First-principles data

crystal, space group, system, method, remark, result
CsCl-type RhAl(110) / 4 atomic planes of rock-salt TiN(001) / CsCl-type RhAl(110) junction, -, "layers given from bottom to top, coincidence supercell of 7:10:7 surface cells, strain ≤ 1%, close-packed directions rotated by 9° then 9° from one crystal to the next", PBEsol + Landauer transport, the same calculation in r2SCAN missed its lab check on sharp joins of pure metals; an idealized interface, specific resistance 6.01 fΩ m²; mean electron reflection probability 71.5 %; Landauer conductance per area 0.1189 ×10¹⁵ S/m²
reaction 2 Ru(EtCp)2(g) + 3 SiH2Cl2(g) → Ru2Si3(s) + 4 cyclo[C(CHCH3)CHCHCHCH](g) + 2 H2(g) + 6 HCl(g), -, -, CCSD(T) with measured sublimation enthalpies and rev-vdW-DF2's formation energy of the solid, -, reaction enthalpy at 298 K 6.40 eV
"hydroxylated monoclinic HfO2(-111), with 2.3 terminal OH and 2.3 bridging OH per nm²", -, "band of the symmetric C-H stretch of CH3 bonded to C (one mode per cell) at the reacting site after the step O-H* + ZnEt2 → O-ZnEt* + C2H6, 1.3 nm² cell", rev-vdW-DF2, such values missed their lab check in r2SCAN+rVV10; the product may have lower forms, harmonic wavenumber 2906 cm-1
aqueous cleavage of the B-O bond of B(OH)2-OSi(OH)3 (a cluster model of borosilicate glass) by F⁻ with NH4⁺, -, associative route in 1 M pre-associated etchant with 3 extra explicit solvent waters, r2SCAN-D4/SMD//B3LYP-D4, this method missed its lab check, "Gibbs energy barrier at 25 °C (largest rise from the reactants or any minimum reached first) 52.4 kJ/mol; log10 of the Eyring rate per bond in s⁻¹ (25 °C, 1 mol/L of preassociated etchant) 3.6"
N on O's site in amorphous In-Ga-Zn oxide (In:Ga:Zn = 2:3:1), -, "at an O site originally bonded to Ga at 1.94 Å, Ga at 2.06 Å, In at 2.23 Å, In at 2.37 Å, Fermi level at the conduction band minimum, against ½N2 and ½O2", DFT-HSE06, "a learned potential made the glass; not checked against measurements, and a related check on crystals missed; a single hole may be bound too weakly; one site in one model", formation energy (charge 0) 4.79 eV
bare Mo(110) surface, -, "surface Mo atom (bonded to 10 Mo, and to Cl of the adsorbate; level with the adsorbate-free surface's top heavy atom; one of 5 alike) beside reacted SiH2Cl2 (split into SiH2 (on Mo) and 2 × Cl (on Mo)), adsorbed at a surface density of 0.89 × 10¹⁴ per cm²", r2SCAN+rVV10, other products may be lower, shortest bond length Mo-Mo 2.66 Å; longest bond length Mo-Mo 3.15 Å; bond length Mo-Cl (to the adsorbate) 2.54 Å
c-[CCHCH(O)CHCHCH]* + O* → c-[CCH(O)CHCCHCH]* + OH* on W(110), -, -, harmonic transition-state theory on rev-vdW-DF2, this method missed its lab check on barriers, "log10 of the forward rate constant in s⁻¹ (200 °C, per site at unit coverages) -7.1; log10 of the forward rate constant in s⁻¹ (300 °C, per site at unit coverages) -3.5; log10 of the forward rate constant in s⁻¹ (400 °C, per site at unit coverages) -1.0; log10 of the backward rate constant in s⁻¹ (300 °C, per site at unit coverages) 8.9"
CH₃CNHCH₂ adsorbed on the Ni/Si-terminated NiSi(111) surface, -, -, rev-vdW-DF2, -, net Bader charge on the adsorbate -0.92 e; work function change on adsorption (one adsorbate per 1.16 nm²) -1.16 eV; highest harmonic wavenumber of the adsorbate 3381 cm-1
otherwise H-terminated Si(001)-2×1, -, "band of the wag of AsH2 bonded to Ge (one mode per cell) at the reacting site after the step AsH3(g) → AsH2* + H* (at the two atoms of one dimer (bare Ge and bare Ge)), cell area 2.4 nm²", r2SCAN+rVV10, the product may have lower forms, harmonic wavenumber 591 cm-1; harmonic wavenumber with D in place of H 426 cm-1
RuSi, "Pm3̄m, cubic", "unsupported 0.41-nm-thick nanosheet with (110) faces, made, [001] transport, 2 ML slab, 300 K", RPBE on rescaled r2SCAN geometries, not checked against measurements, ballistic conductance per width (Fermi level shifted by -0.2 eV) 5.50 G₀/nm; ballistic conductance per width (Fermi level shifted by -0.1 eV) 5.09 G₀/nm; ballistic conductance per width (Fermi level shifted by +0.1 eV) 5.01 G₀/nm; ballistic conductance per width (Fermi level shifted by +0.2 eV) 4.77 G₀/nm
gaseous NiH(acac), -, name: (acetylacetonato)hydridonickel, ωB97M-V//ωB97X-D3(BJ), "the singlet is spin-contaminated, so the true gap may differ much", electronic energy of the singlet relative to the triplet 0.32 eV
β-Si₃N₄, "P6₃/m, hexagonal", "C_Si-P_Si complex, charge -3, C1 symmetry, local vibrational mode: the 5th highest of 5 found about its light atoms, in a phonon gap", DFT-r2SCAN, "its lab check passed, but had no case like this; the defect has a further local mode, which wasn't calculated; further local modes may be missing; may lie within the host's longitudinal optical band", isotope shift of the harmonic wavenumber (¹³C in place of ¹²C at the defect's C) -3.9 cm-1
Zn-doped tetragonal (P42/nmc) Hf₀.₅Zr₀.₅O₂ with Zn on 9.38% of cation sites and compensating vacancies on 4.69% of O sites, -, "zero stress, one Zr₁₅Hf₁₄Zn₃O₆₁ special quasirandom structure (SQS)", DFT-HSE06, "the same calculation in r2SCAN+rVV10 missed its lab check; the tetragonal cell is distorted, and is tetragonal only on average", mean static permittivity (at fixed strain) 25.7; lowest principal static permittivity (at fixed strain) 22.6; middle principal static permittivity (at fixed strain) 26.8; highest principal static permittivity (at fixed strain) 27.6
"single W adatom on θ-TaN(0001), with a full layer of NH in the places of the next N", -, no chemical reaction with the support, DFT-PBEsol, the same calculation in r2SCAN+rVV10 missed its lab check; rests on an intact structure that is metastable against reacting with the surface; an idealized termination, binding energy against the free atom (positive if bound) 5.09 eV
undoped tetragonal ZrO₂ (P42/nmc) with charge-uncompensated vacancies on 3.12% of O sites, -, "in-plane lattice fixed to that of the (001)-oriented polar phase under 0% biaxial strain, own lowest-energy orientation, Zr₃₂O₆₂ supercell", r2SCAN+rVV10, -, density 6.004 g/cm³; effective polar phonon frequency 203 cm-1
the gas-phase dissociative ionization e⁻ + SnCl3(NiPr2) → SnCl3 + NiPr2⁺ (rearranged) + 2 e⁻, -, -, B2GP-PLYP-D3(BJ)//ωB97X-D3(BJ), not checked against measurements, thermochemical threshold energy at 0 K 7.66 eV